Crystal & System & Functional & Remark & Adsorption-induced vacuum level shift ΔE_vac (relative to the surface without adsorbate) [eV] \\
\hline
amorphous SiO2 (OSiMe3: 2.1 nm⁻², OH: 2.1 nm⁻²) & reacted butanal (turned into C5H11O (with CH3 from the slab, on Si)), coverage 0.69 per nm² & r2SCAN on r2SCAN+rVV10 geometries & one small patch, and a learned potential made the glass; the surface is metastable, as it has a lower form; other products may be lower & -0.03 \\